formula & space group & functional & direction-averaged hole mass m$_{h}$ (harmonic mean) [mₑ] \\
\hline
In3GaAl2As6 & Pm & r²SCAN+D3(BJ) & 0.136 \\
orthorhombic GeHfO$_{4}$ & No. 65 & GGA-PBEsol & 1.643 \\